First-principles data

Calculations on an O dangling bond (backed by one Si) with added H near the interface of SiO2 on Si0.75Ge0.25(110) strained to Si (5.8 Å into the a-SiO<sub>2</sub> from interface 1) with HISS (remark: one site in one model; shallow levels aren't counted; a lower structure may be missing) yield a charge state with the lowest formation energy at every Fermi level in the Si<sub>0.75</sub>Ge<sub>0.25</sub> gap of 0.00 e.